PBE gives Si2GeC (P-4m2, tetragonal) a volume per atom of 15.4 A^3/atom. r2SCAN+rVV10 gives a neutral Si vacancy in ZnSiO3 (C2/m) (30-atom cell) a net spin magnetization integrated over the cell of 4 μ_B and a maximum atom-resolved spin moment of 0.577 μ_B. r2SCAN gives Mg4Zn3O7 (C2/m, monoclinic) a hole eff. mass (directional harmonic avg.) of 1.430 m_e. PBE gives a (10-10) film of SnCu (about 7 Å thick, with Au for the outermost Sn) a near-Fermi-level density of states (DOS, window half-width ≈ 0.2 eV) of 0.454 states/eV per atom. PBEsol gives a neutral Al-on-Sc antisite (site 2 of 2) in Sc2In2AlN5 (R3m) (40-atom cell) an average outward movement of the atoms coordinating the defect site of -0.075 Å and a maximum host-atom displacement of 0.076 Å. LDA predicts that the TiVCo2Si2 (100) surface (Pmn21, orthorhombic) (d_slab = 5.4 Å) has a work function of 4.88 eV. PBEsol gives Te substituting for I (Te_I) in a sheet of NbS2I2 (with 8.33% tellurium) a net spin magnetization integrated over the cell of 1 μ_B and a maximum atom-resolved spin moment of 0.300 μ_B. PET-OMat-S (machine-learned potential) predicts that a neutral Se monovacancy (V_Se) in ordered Mg0.75Hg0.25S0.75Se0.25 (Pm, monoclinic) (pure-element reservoirs, 32-atom supercell) has a formation energy of 1.40 eV.